Simulation summary

At the PBE level, La3Si2 (P4/mbm) shows a volume per atom of 28 Å^3/atom.